Simulation summary

## RuN2 (Pnnm), H substituting for N, 1 in 16
r2SCAN results
electronic density of states near the Fermi level (within about 0.4 eV): 0.477 states/eV per atom

## Ti3Al3Si2C4 (P-3m1), neutral aluminum-on-titanium antisite defect (Al_Ti) (6-fold site), 48-atom cell
PBEsol results
electronic density of states near the Fermi level (within about 0.4 eV): 0.280 states/eV per atom

## YbMn2Ge2 (I4/mmm)
PBEsol results
remark: doubtful: the average over energy may be far from the value at the Fermi level itself, and can even change the other way
electronic density of states near the Fermi level (within about 0.4 eV): 2.507 states/eV per atom
spin polarization near the Fermi level: -8.80 %

## BaPt2Al2 (Cmme), Sn substituting for Al (4-fold site), 1 in 12
r2SCAN results
electronic density of states near the Fermi level (within about 0.4 eV): 0.513 states/eV per atom